RbBa2TaO5 (#71); PBEsol; static relative permittivity 28.8